clean Si0.5Ge0.5(001)-(2×1) at the in-plane lattice constant of Si (−2.0% strain), reaction SiH3CH3(g) → SiH2CH3* + H* (dissociative adsorption; SiH2CH3 goes to the Si atom and H to the Ge atom) at the two atoms of one dimer (bare Si and bare Ge), 2.36 nm² surface cell
functional: transition-state theory on r²SCAN+rVV10
remark: this method missed its lab check on barriers; one random arrangement of the alloy
log10 of the rate of crossing the barrier in s⁻¹ (from the gas at 1 Torr, per free site, 400 °C): 1.5
log10 of the rate of crossing the barrier in s⁻¹ (from the gas at 1 Torr, per free site, 600 °C): 1.6
log10 of the rate of crossing the barrier in s⁻¹ (from the gas at 1 Torr, per free site, 800 °C): 1.8
log10 of the rate of crossing the barrier in s⁻¹ (from the gas at 1 Torr, per free site, 1000 °C): 1.9
log10 of the rate constant of crossing the barrier in s⁻¹ (from the adsorbed state, 400 °C): 8.5
log10 of the rate constant of crossing the barrier in s⁻¹ (from the adsorbed state, 600 °C): 9.3